Simulation summary

## W2RuCu (space group Cmmm)
HISS results
volume: 14.0 Å³ per atom

## CsAuCdTe2 (space group Cmme)
vdW-DF3-opt2 results
volume: 36.0 Å³ per atom

## MoBiSr4H4 (space group Cmmm, #65)
BEEF-vdW results
volume: 24.2 Å³ per atom

## Sc2Pt3Al (space group R-3m)
MACE-MPA-0 (machine-learned potential) results
volume: 17.2 Å³ per atom